Simulation summary

Q: What does r²SCAN give for Nb6MoRu in Pm-3?
A: The interband part of Im ε(ω) at a photon energy of 3 eV is 21 and the interband part of Im ε(ω) at a photon energy of 5 eV is 14.

Task: estimate the r²SCAN result for Nb₃Ru₅B₂ in P4/mbm.
Answer: interband part of Im ε(ω) at a photon energy of 0.5 eV 3.7, interband part of Im ε(ω) at a photon energy of 0.75 eV 6.9, interband part of Im ε(ω) at a photon energy of 1 eV 18, interband part of Im ε(ω) at a photon energy of 1.25 eV 26, interband part of Im ε(ω) at a photon energy of 1.5 eV 27 and interband part of Im ε(ω) at a photon energy of 2 eV 32